DFT results

- WReO6 (P4/mmm), Ta substituting for W, 1 in 4: PBE density of states within about 0.4 eV of the Fermi energy 0.144 states/eV per atom
- ordered WGe$_{0.75}$Si$_{1.25}$ (Cm), substitutional Mo on the W site (site 2 of 4), 1 of 12 replaced: optB88-vdW density of states within about 0.4 eV of the Fermi energy 0.180 states/eV per atom
- Z phase (NbCrN), substitutional Mo on the Cr site, 1 of 8 replaced: r2SCAN density of states within about 0.4 eV of the Fermi energy 0.354 states/eV per atom
- molybdenum iron phosphide (MoFeP) (Pnma): PBE density of states within about 0.4 eV of the Fermi energy 0.803 states/eV per atom
- platinum palladium silicide (Pt$_3$PdSi$_2$) (C222), substitutional Au on the Pd site, 1 of 4 replaced: PBEsol density of states within about 0.4 eV of the Fermi energy 0.311 states/eV per atom
- hafnium molybdenum lead sulfide (HfMoPb$_2$S$_4$) (P$\bar{6}$m2), neutral missing Hf atom, 32 atoms/cell: PBE density of states within about 0.4 eV of the Fermi energy 0.405 states/eV per atom
- zirconium osmium phosphide (ZrOsP) (P$\bar{6}$2m), substitutional Ta on the Zr site, dopant: Ta, 11.1%: PBEsol density of states within about 0.4 eV of the Fermi energy 0.435 states/eV per atom
- delafossite PtCoO$_2$: r2SCAN (remark: doubtful) density of states within about 0.4 eV of the Fermi energy 0.157 states/eV per atom
- InGaSe3 (R3c), Ge substituting for Ga, 25% Ge: r2SCAN density of states within about 0.4 eV of the Fermi energy 0.137 states/eV per atom
- molybdenum vanadium sulfide (MoVS$_4$) (P$\bar{6}$m2): PBE density of states within about 0.4 eV of the Fermi energy 0.289 states/eV per atom, electron spin polarization in an energy window around E$_F$ -20.01 %, largest local magnetic moment (spin contribution) 0.676 μB
- Ru$_2$Al$_3$ intermetallic (I4/mmm), neutral missing Al atom (next to 6 Al and 8 Ru), 45 atoms/cell: PBE density of states within about 0.4 eV of the Fermi energy 0.403 states/eV per atom
- niobium molybdenum sulfide (NbMoS$_4$) (P$\bar{6}$m2), substitutional vanadium on the Nb site, 1 of 4 replaced: PBE+D3(BJ) density of states within about 0.4 eV of the Fermi energy 0.348 states/eV per atom, electron spin polarization in an energy window around E$_F$ -7.52 %, total spin magnetic moment of the cell 1.467 μB, largest local magnetic moment (spin contribution) 0.648 μB